{"compound": "Ni2In-type CoMnGe", "system": "Bi on the Mn site, site fraction 1/12", "method": "r2SCAN+rVV10", "ΔE_sub [eV]": 3.99}
{"compound": "cesium lutetium silver bromide (Cs2LuAgBr6)", "space_group": "Fm-3m, #225", "method": "HSE06", "computed widest band gap in the vicinity of the Fermi level [eV]": 4.324, "computed highest occupied to lowest unoccupied eigenvalue gap [eV]": 4.324}
{"compound": "intermetallic La3Ag2Al4", "space_group": "C2/m, #12", "system": "(1 1 0) face, 8.5 Å thin film", "method": "MS0", "DOS near E_F (about ±0.2 eV) [states/eV per atom]": 0.710}
{"compound": "Rh2Cu5", "space_group": "C2/c", "system": "(100) surface, 11.4 Å film", "method": "r2SCAN+D3(BJ)", "E_vac − E_F [eV]": 4.50}
{"compound": "barium hafnium tungsten nitride (BaHfWN4)", "space_group": "P21/m, #11", "method": "HSE06", "computed widest band gap in the vicinity of the Fermi level [eV]": 3.012, "computed highest occupied to lowest unoccupied eigenvalue gap [eV]": 3.012}
{"compound": "AlSr2GeP", "space_group": "P21/m, #11", "method": "r²SCAN", "mean atomic volume [Å3/atom]": 28.8}
{"compound": "ScSCl", "space_group": "Pmmn, #59", "method": "r2SCAN+D3(BJ)", "remark": "doubtful", "direction-averaged hole mass m_h (harmonic mean) [m₀]": 0.655}
{"compound": "potassium telluride (KTe)", "space_group": "P63/mmc, #194", "system": "(11-20) face, 5.6 Å thin film", "method": "LDA", "E_vac − E_CBM [eV]": 2.48}